DFT results

ωB97M-V//r2SCAN+rVV10 gives C2H6 adsorbate on monoclinic HfO2(001) bearing 7.6 bridging F per nm² from fluorination (adsorbed as the whole molecule, 0.95 per square nanometre) (remark: not checked against measurements; one of several forms of this termination; the surface is metastable, as it has a lower form) an E_slab+ads − E_slab − E_ads,free of -0.41 eV.

RPBE-D3//r2SCAN+rVV10 gives adsorption system of Co2(CO)8 on hydroxylated Al2O3(0001) (α phase), 15.3 bridging OH nm^-2 (adsorbed as the whole molecule, 0.73 per square nanometre) (remark: not checked against measurements) an E_slab+ads − E_slab − E_ads,free of -0.61 eV.

RPBE-D3//r2SCAN+rVV10 gives CF2 adsorbed on α-cristobalite SiO2(101) with 4.9 Si-CH3 per nm² (adsorbed as the whole molecule, 0.61 per square nanometre) (remark: not checked against measurements; at best metastable, as a reacted form is lower in r2SCAN+rVV10) an E_slab+ads − E_slab − E_ads,free of -0.11 eV.

r2SCAN+rVV10//rev-vdW-DF2 predicts that Al(acac)Cl2 adsorbed on Al/Sc-terminated Al3Sc(111) (acac: acetylacetonate) (remark: the same calculation in rev-vdW-DF2 missed its lab check) has a chemisorption or physisorption energy (negative if bound) of -1.92 eV and a formation energy referenced to solid Al and gas-phase CH4, H2O, HCl and H2 of -0.35 eV.

r2SCAN+rVV10 gives octafluorocyclobutane adsorbed on Ru(0001), with a full layer of H in fcc hollows (coverage 0.99 per nm², intact) (remark: not checked against measurements) an E_slab+ads − E_slab − E_ads,free of -0.40 eV.

rev-vdW-DF2//r2SCAN+rVV10 gives RuCpEt(CO)2 adsorbed on hydroxylated anatase TiO2(001), with 4.7 terminal OH per nm² (adsorbed as the whole molecule, 0.78 per square nanometre) (remark: not checked against measurements; the real surface's reconstruction is left out) an E_slab+ads − E_slab − E_ads,free of -0.69 eV.

rev-vdW-DF2 gives SiH2(NEt2)2 adsorbed on Mo(110), with half a layer of O in threefold hollows (2×1) (coverage 0.55 per nm², intact) (remark: not checked against measurements; at best metastable, as a reacted form is lower in r2SCAN+rVV10) an E_slab+ads − E_slab − E_ads,free of -1.26 eV.

ωB97M-V//r2SCAN+rVV10 gives BH3 adsorbed on Si(100)-(2×1), with one OH and one H on each dimer, and every OH on the same side of the row (coverage 0.85 per nm², intact) (remark: not checked against measurements; counts from the monomer, though the vapour can be largely dimers) an E_slab+ads − E_slab − E_ads,free of -1.13 eV.

rev-vdW-DF2 gives SiH4 adsorbed on F-precovered Ir(111) with 13.6 F atoms per nm² (slab area 1.03 × 10⁻¹⁴ cm² per cell) (remark: this method missed its lab check on clean surfaces; an adsorbed state may be short-lived; it may split as it lands) a chemisorption or physisorption energy (negative if bound) of -1.42 eV.

r2SCAN+rVV10 predicts that butanal adsorbed on amorphous Si3N4 with 4.3 NH2 and 4.3 NH per nm² (adsorbed as the whole molecule, 0.86 per square nanometre) (remark: not checked against measurements; one small patch, and a learned potential made the glass; the surface is metastable, as it has a lower form; at best metastable, as a reacted form is lower in r2SCAN+rVV10) has an E_slab+ads − E_slab − E_ads,free of -0.80 eV.